According to PW6B95-D3(BJ)//ωB97X-D3(BJ), the gas-phase ligand exchange Co(CH2CHCH2)(CO)3 + SiH2I2 → CoI(CO)3 + SiH2ICH2CHCH2 (remark: not checked against measurements) has an enthalpy barrier at 298 K with respect to the free reactants on the triplet potential energy surface of 94.7 kJ/mol.

At the CCSD(T)//ωB97X-D3(BJ) level, vapor-phase GeH2 insertion into a bond of SiCl(CH3)3 producing CH3Si(CH3)2GeH2Cl (remark: the same calculation in ωB97M-V missed its lab check on activation energies; its basis overbinds saddles with such heavy atoms, so the barrier is probably too low) shows a H(TS) − H(separated reactants) at 298 K on the singlet (S = 0) surface of 18.7 kJ/mol.

At the ωB97M-V//ωB97X-D3(BJ) level, the gas-phase conversion of RhF5I to RhF4I2 via protonolysis by HI with release of HF (remark: this method missed its lab check on activation energies; spin-contaminated; a ground state's spin is unsure; a far lower saddle may exist) shows a ΔH_act at 298 K (quartet PES, separated reactants as zero) of -107.5 kJ/mol.

At the ωB97M-V//ωB97X-D3(BJ) level, the gas-phase conversion of GaH2F to GaH3 via protonolysis by H2 with release of HF (remark: this method missed its lab check on activation energies) shows a H(TS) − H(separated reactants) at 298 K on the singlet (S = 0) surface of 100.0 kJ/mol.

At the PW6B95-D3(BJ)//ωB97X-D3(BJ) level, the gas-phase ligand exchange Rh(acac)(cod) + SiH(CH3)3 → RhH(cod) + Si(CH3)3(OC(CH3)(CHC(CH3)(O))) (acac: acetylacetonate, cod: 1,5-cyclooctadiene) (remark: not checked against measurements; the saddle lies below the separated products) shows a H(TS) − H(separated reactants) at 298 K on the singlet (S = 0) surface of 87.1 kJ/mol.

At the ωB97M-V//ωB97X-D3(BJ) level, the gas-phase reaction MoCp2 + cyclo[NHSiH2NHSiH2] → MoH(cyclo[NSiH2NHSiH2])Cp2 (second reactant: a molecular model of a silazane ring of two Si; surface modeled: silicon nitride) (remark: not checked against measurements; a structure keeps a stray imaginary mode) shows a H(TS) − H(separated reactants) at 298 K on the singlet (S = 0) surface of 42.7 kJ/mol.

According to ωB97M-V//ωB97X-D3(BJ), the gas-phase conversion of SnH2(CH3)2 to SnH3(CH3) via protonolysis by H2 with release of CH4 (remark: this method missed its lab check on activation energies) has a H(TS) − H(separated reactants) at 298 K on the singlet (S = 0) surface of 280.2 kJ/mol.

According to r2SCAN-D4//ωB97X-D3(BJ), the gas-phase protolysis Rh(EtCp)(chd) + PH3 → Rh(PH2)(chd) + EtCpH (EtCpH: 1-ethylcyclopentadiene, chd: 1,3-cyclohexadiene) (remark: the same calculation in ωB97M-V missed its lab check on activation energies; the saddle lies below the separated products) has a H(TS) − H(separated reactants) at 298 K on the singlet (S = 0) surface of 81.7 kJ/mol.

At the ωB97M-V//ωB97X-D3(BJ) level, the gas-phase oxidative addition Rh(acac)(cod) + CH4 → RhH(acac)(CH3)(cod) (acac: acetylacetonate, cod: 1,5-cyclooctadiene) (remark: this method missed its lab check on activation energies) shows a H(TS) − H(separated reactants) at 298 K on the singlet (S = 0) surface of 155.5 kJ/mol.

According to PW6B95-D3(BJ)//ωB97X-D3(BJ), Sc(N(CH3)2)3(g) + NH2(g) → Sc(CH3NCH2)(N(CH3)2)2(g) + NH3(g) (remark: the same calculation in ωB97M-V missed its lab check on activation energies; the saddle lies below the separated products) has a ΔH‡(298 K) relative to separated reactants on the doublet surface of -130.3 kJ/mol.

According to ωB97M-V//ωB97X-D3(BJ), the gas-phase protolysis Hf(N(CH3)2)3Cp + N2H4 → Hf(N(CH3)2)3(NH2NH) + CpH (remark: this method missed its lab check on activation energies) has a H(TS) − H(separated reactants) at 298 K on the singlet (S = 0) surface of 82.0 kJ/mol.

According to PW6B95-D3(BJ)//ωB97X-D3(BJ), the bimolecular gas-phase addition step HCOOH + WOCl4 → W(HCOO)(OH)Cl4 (remark: not checked against measurements) has a H(TS) − H(separated reactants) at 298 K on the singlet (S = 0) surface of 43.3 kJ/mol.

According to PW6B95-D3(BJ)//ωB97X-D3(BJ), the gas-phase abstraction Co(EtCp)2 + CH3 → Co(cyclo[C(CH2CH2)CHCHCHCH])(EtCp) + CH4 (remark: the same calculation in ωB97M-V missed its lab check on activation energies) has an enthalpy barrier at 298 K with respect to the free reactants on the triplet potential energy surface of 42.4 kJ/mol.

According to ωB97M-V//ωB97X-D3(BJ), the gas-phase abstraction Co(Me-amd)2 + CH3 → Co(CH3NC(CH2)NCH3)(Me-amd) + CH4 (Me-amd: N,N'-dimethylacetamidinate) (remark: this method missed its lab check on activation energies) has an activation enthalpy at 298 K (from separated reactants, quintet path) of 43.8 kJ/mol.

According to r2SCAN-D4//ωB97X-D3(BJ), the metathesis reaction WH2Cl4 + SiH4 → WH3Cl3 + SiH3Cl in the gas phase (remark: not checked against measurements; a lower saddle may exist) has a H(TS) − H(separated reactants) at 298 K on the singlet (S = 0) surface of 32.1 kJ/mol.

According to ωB97M-V//ωB97X-D3(BJ), the gas-phase reaction Al(CH3CH(CH3)O)(CH3)2 + SiF(OSiH3)3 → Al(CH3CH(CH3)O)(CH3)F + Si(CH3)(OSiH3)3 (second reactant: a molecular model of a fluoride; surface modeled: silica) (remark: not checked against measurements; a lower saddle may exist) has a H(TS) − H(separated reactants) at 298 K on the singlet (S = 0) surface of 40.0 kJ/mol.

At the ωB97M-V//ωB97X-D3(BJ) level, the bimolecular gas-phase addition step BCl3 + WOF4 → W(BCl2O)ClF4 (remark: not checked against measurements) shows a H(TS) − H(separated reactants) at 298 K on the singlet (S = 0) surface of 49.5 kJ/mol.

At the CCSD(T)//ωB97X-D3(BJ) level, the vapor-phase conversion of Al(CH3)3 and NH2 into Al(CH2)(CH3)2 and NH3 by an abstraction mechanism (remark: the same calculation in ωB97M-V missed its lab check on activation energies) shows a ΔH‡(298 K) relative to separated reactants on the doublet surface of -32.1 kJ/mol.

At the CCSD(T)//ωB97X-D3(BJ) level, the gas-phase protolysis MoO2(CH3O)Cl + CH3OH → MoO2(CH3O)2 + HCl (remark: the same calculation in ωB97M-V missed its lab check on activation energies; its basis overbinds saddles with such heavy atoms, so the barrier is probably too low) shows a H(TS) − H(separated reactants) at 298 K on the singlet (S = 0) surface of 21.4 kJ/mol.

According to r2SCAN-D4//ωB97X-D3(BJ), the gas-phase abstraction Ru(p-cymene)(1,3-cyclohexadiene) + CH3 → Ru(cyclo[C(C(CH3)2)CHCHC(CH3)CHCH])(1,3-cyclohexadiene) + CH4 (chd: 1,3-cyclohexadiene, cymene: p-cymene) (remark: the same calculation in ωB97M-V missed its lab check on activation energies) has a ΔH‡(298 K) relative to separated reactants on the doublet surface of 13.4 kJ/mol.

According to PW6B95-D3(BJ)//ωB97X-D3(BJ), the gas-phase protolysis Mo((CH3)3CN)2Cl2 + HI → Mo((CH3)3CN)2ClI + HCl (remark: the same calculation in ωB97M-V missed its lab check on activation energies) has a H(TS) − H(separated reactants) at 298 K on the singlet (S = 0) surface of 26.0 kJ/mol.

According to ωB97M-V//ωB97X-D3(BJ) (ωB97X-V for some structures), the gas-phase reaction MoO2(acac)2 + SiH(NH2)3 → MoH(O)2(acac) + Si(NH2)3(OC(CH3)(CHC(O)(CH3))) (second reactant: a molecular model of a hydride on nitride; surface modeled: silicon nitride; acac: acetylacetonate) (remark: not checked against measurements; part of the path wasn't followed, so the barrier may be higher) has a H(TS) − H(separated reactants) at 298 K on the singlet (S = 0) surface of 101.0 kJ/mol.

According to CCSD(T)//ωB97X-D3(BJ), the gas-phase protolysis SiH2I2 + CH3C(O)OH → SiHI2OC(CH3)(O) + H2 (remark: the same calculation in ωB97M-V missed its lab check on activation energies; its basis overbinds saddles with such heavy atoms, so the barrier is probably too low) has a H(TS) − H(separated reactants) at 298 K on the singlet (S = 0) surface of 78.6 kJ/mol.

According to PBE0-D3(BJ)//ωB97X-D3(BJ), the gas-phase ligand exchange MoO2I2 + SiCl4 → MoO2ClI + SiCl3I (remark: not checked against measurements) has a H(TS) − H(separated reactants) at 298 K on the singlet (S = 0) surface of 118.1 kJ/mol.

According to r2SCAN-D4//ωB97X-D3(BJ), the gas-phase protolysis TaH3Cp2 + PH3 → TaH3(PH2)Cp + CpH (remark: the same calculation in ωB97M-V missed its lab check on activation energies) has a H(TS) − H(separated reactants) at 298 K on the singlet (S = 0) surface of 202.5 kJ/mol.

According to PW6B95-D3(BJ)//ωB97X-D3(BJ), the gas-phase reaction Hf(N(CH3)2)3Cp + SiH(NH2)3 → HfH(N(CH3)2)3 + Si(NH2)3(cyclo[CHCHCHCHCH]) (second reactant: a molecular model of a hydride on nitride; surface modeled: silicon nitride) (remark: not checked against measurements; the saddle lies below the separated products; another of the model's groups binds in the highest saddle, which may lie too low) has a H(TS) − H(separated reactants) at 298 K on the singlet (S = 0) surface of 117.8 kJ/mol.

According to PBE0-D3(BJ)//ωB97X-D3(BJ), the gas-phase conversion of Si(CH3)4 to SiI(CH3)3 via protonolysis by HI with release of CH4 (remark: the same calculation in ωB97M-V missed its lab check on activation energies) has a H(TS) − H(separated reactants) at 298 K on the singlet (S = 0) surface of 120.7 kJ/mol.

At the PBE0-D3(BJ)//ωB97X-D3(BJ) level, the gas-phase abstraction Rh(MeCp)(chd) + CH3 → Rh(cyclo[CH2CHCHCHCHCH])(MeCp) + CH4 (chd: 1,3-cyclohexadiene) (remark: the same calculation in ωB97M-V missed its lab check on activation energies) shows a ΔH‡(298 K) relative to separated reactants on the doublet surface of 14.5 kJ/mol.

According to ωB97M-V//ωB97X-D3(BJ), the gas-phase protolysis NbClF4 + HCl → NbCl2F3 + HF (remark: this method missed its lab check on activation energies; the saddle lies below the separated products) has a H(TS) − H(separated reactants) at 298 K on the singlet (S = 0) surface of 26.1 kJ/mol.

According to PBE0-D3(BJ)//ωB97X-D3(BJ), TaI5 + (CH3)3CNH2 → Ta((CH3)3CNH)I4 + HI (protonolysis, gas phase) (remark: the same calculation in ωB97M-V missed its lab check on activation energies) has a H(TS) − H(separated reactants) at 298 K on the singlet (S = 0) surface of 31.3 kJ/mol.

According to PBE0-D3(BJ)//ωB97X-D3(BJ), the gas-phase protolysis Ru(acac)2(CO)2 + H2O2 → Ru(acac)(OOH)(CO)2 + Hacac (Hacac: acetylacetone (enol), acac: acetylacetonate) (remark: the same calculation in ωB97M-V missed its lab check on activation energies; the saddle lies below the separated products; part of the path wasn't followed, so the barrier may be higher) has a H(TS) − H(separated reactants) at 298 K on the singlet (S = 0) surface of 20.9 kJ/mol.

At the r2SCAN-D4//ωB97X-D3(BJ) level, the gas-phase conversion of SiH2(OCH3)2 to SiH3OCH3 via protonolysis by H2 with release of CH3OH (remark: the same calculation in ωB97M-V missed its lab check on activation energies) shows a H(TS) − H(separated reactants) at 298 K on the singlet (S = 0) surface of 203.4 kJ/mol.